{"compound": "a-Te0.63Sb0.22Si0.08S0.07", "method": "r2SCAN with HSE06's shift", "remark": "a learned potential made the glass; this method failed a lab check: Tauc gap, between like materials", "computed Tauc gap [eV]": 0.856}
{"compound": "amorphous silicon boron oxynitride (Si0.89B0.11O1.667N0.185)", "method": "r2SCAN with HSE06's shift", "remark": "a learned potential made the glass", "computed Tauc gap [eV]": 7.17, "index of refraction (n) for 633 nm light": 1.522}
{"compound": "a-Te0.77Se0.14Ge0.09", "method": "r2SCAN with HSE06's shift", "remark": "a learned potential made the glass; this method failed a lab check: Tauc gap, between like materials", "computed Tauc gap [eV]": 0.619}
{"compound": "a-Hf0.61Ta0.31Ba0.08O2.08", "method": "r2SCAN with HSE06's shift", "remark": "a learned potential made the glass", "computed Tauc gap [eV]": 4.86, "index of refraction (n) for 633 nm light": 2.072}
{"compound": "amorphous Si52Na20P16B12 oxide", "method": "r2SCAN with HSE06's shift", "remark": "a learned potential made the glass", "computed Tauc gap [eV]": 6.94, "index of refraction (n) for 633 nm light": 1.477}
{"compound": "a-Ta0.82Hf0.18Ox", "method": "r2SCAN with HSE06's shift", "remark": "a learned potential made the glass", "computed Tauc gap [eV]": 4.77, "index of refraction (n) for 633 nm light": 2.099}
{"compound": "amorphous B69Ca31 oxide", "method": "r2SCAN with HSE06's shift", "remark": "a learned potential made the glass", "computed Tauc gap [eV]": 6.81, "index of refraction (n) for 633 nm light": 1.622}
{"compound": "a-Si0.62Na0.31Ca0.07O1.47", "method": "r2SCAN with HSE06's shift", "remark": "a learned potential made the glass", "computed Tauc gap [eV]": 5.79, "index of refraction (n) for 633 nm light": 1.507}
{"compound": "amorphous silicon calcium magnesium aluminum oxynitride (Si0.55Ca0.18Mg0.18Al0.09O1.261N0.223)", "method": "r2SCAN with HSE06's shift", "remark": "a learned potential made the glass", "computed Tauc gap [eV]": 5.80, "index of refraction (n) for 633 nm light": 1.665}
{"compound": "a-Ti0.91Nb0.09Ox", "method": "r2SCAN with HSE06's shift", "remark": "a learned potential made the glass", "computed Tauc gap [eV]": 3.99, "index of refraction (n) for 633 nm light": 2.420}
{"compound": "a-Si0.81B0.19Ox", "method": "r2SCAN with HSE06's shift", "remark": "a learned potential made the glass", "computed Tauc gap [eV]": 8.47, "index of refraction (n) for 633 nm light": 1.450}
{"compound": "a-Zr0.29Pb0.21La0.19Te0.31O1.7", "method": "r2SCAN with HSE06's shift", "remark": "a learned potential made the glass", "computed Tauc gap [eV]": 3.54, "index of refraction (n) for 633 nm light": 2.111}
{"compound": "amorphous hafnium aluminum silicon oxynitride (Hf0.5Al0.39Si0.11O1.475N0.22)", "method": "r2SCAN with HSE06's shift", "remark": "a learned potential made the glass", "computed Tauc gap [eV]": 4.65, "index of refraction (n) for 633 nm light": 1.983}
{"compound": "amorphous silicon boron oxynitride (Si0.93B0.07O0.519N0.964)", "method": "r2SCAN with HSE06's shift", "remark": "a learned potential made the glass", "computed Tauc gap [eV]": 4.74, "index of refraction (n) for 633 nm light": 1.851}
{"compound": "a-Zn0.18Ge0.05Te0.77Ox", "method": "r2SCAN with HSE06's shift", "remark": "a learned potential made the glass", "computed Tauc gap [eV]": 3.58, "index of refraction (n) for 633 nm light": 2.124}
{"compound": "a-Si0.54Ba0.34P0.12O1.72", "method": "r2SCAN with HSE06's shift", "remark": "a learned potential made the glass", "computed Tauc gap [eV]": 6.43, "index of refraction (n) for 633 nm light": 1.625}
{"compound": "a-Nb0.53Ti0.47O2.27", "method": "r2SCAN with HSE06's shift", "remark": "a learned potential made the glass", "computed Tauc gap [eV]": 4.17, "index of refraction (n) for 633 nm light": 2.280}
{"compound": "amorphous Si93Zr7 oxynitride with 82% N", "method": "r2SCAN with HSE06's shift", "remark": "a learned potential made the glass", "computed Tauc gap [eV]": 3.65, "index of refraction (n) for 633 nm light": 2.029}
{"compound": "a-Hf0.81Al0.08Te0.11Ox", "method": "r2SCAN with HSE06's shift", "remark": "a learned potential made the glass", "computed Tauc gap [eV]": 4.52, "index of refraction (n) for 633 nm light": 2.095}
{"compound": "a-Ta0.8Si0.09Zr0.06Hf0.05Ox", "method": "r2SCAN with HSE06's shift", "remark": "a learned potential made the glass", "computed Tauc gap [eV]": 4.71, "index of refraction (n) for 633 nm light": 2.046}
{"compound": "amorphous Hf83Al11La6 oxide", "method": "r2SCAN with HSE06's shift", "remark": "a learned potential made the glass", "computed Tauc gap [eV]": 5.56, "index of refraction (n) for 633 nm light": 2.062}
{"compound": "amorphous lanthanum hafnium oxynitride (La0.89Hf0.11O0.877N0.452)", "method": "r2SCAN with HSE06's shift", "remark": "a learned potential made the glass", "computed Tauc gap [eV]": 2.96, "index of refraction (n) for 633 nm light": 2.336}
{"compound": "a-Ge0.42S0.27As0.22Te0.09", "method": "r2SCAN with HSE06's shift", "remark": "a learned potential made the glass; this method failed a lab check: Tauc gap, between like materials", "computed Tauc gap [eV]": 0.857}
{"compound": "a-Ti0.48Te0.52Ox", "method": "r2SCAN with HSE06's shift", "remark": "a learned potential made the glass", "computed Tauc gap [eV]": 3.68, "index of refraction (n) for 633 nm light": 2.256}
{"compound": "amorphous Bi34Ti7Te59 oxide", "method": "r2SCAN with HSE06's shift", "remark": "a learned potential made the glass", "computed Tauc gap [eV]": 3.63, "index of refraction (n) for 633 nm light": 2.256}
{"compound": "a-Zr0.7La0.3O1.85", "method": "r2SCAN with HSE06's shift", "remark": "a learned potential made the glass", "computed Tauc gap [eV]": 5.20, "index of refraction (n) for 633 nm light": 2.147}
{"compound": "a-Se0.71Si0.29", "method": "r2SCAN with HSE06's shift", "remark": "a learned potential made the glass; this method failed a lab check: Tauc gap, between like materials", "computed Tauc gap [eV]": 2.18}
{"compound": "a-Al0.51Zr0.34Ti0.15O1.75", "method": "r2SCAN with HSE06's shift", "remark": "a learned potential made the glass", "computed Tauc gap [eV]": 4.48, "index of refraction (n) for 633 nm light": 1.979}
{"compound": "amorphous boron silicon zirconium oxynitride (B0.44Si0.42Zr0.14O0.764N0.677)", "method": "r2SCAN with HSE06's shift", "remark": "a learned potential made the glass", "computed Tauc gap [eV]": 4.10, "index of refraction (n) for 633 nm light": 1.854}
{"compound": "amorphous hafnium silicon zirconium oxynitride (Hf0.72Si0.19Zr0.09O0.8N0.8)", "method": "r2SCAN with HSE06's shift", "remark": "a learned potential made the glass", "computed Tauc gap [eV]": 3.46, "index of refraction (n) for 633 nm light": 2.379}
{"compound": "amorphous Sb32Ge9Se59", "method": "r2SCAN with HSE06's shift", "remark": "a learned potential made the glass; this method failed a lab check: Tauc gap, between like materials", "computed Tauc gap [eV]": 1.40}
{"compound": "a-Se0.37Ge0.33Te0.3", "method": "r2SCAN with HSE06's shift", "remark": "a learned potential made the glass; this method failed a lab check: Tauc gap, between like materials", "computed Tauc gap [eV]": 0.986}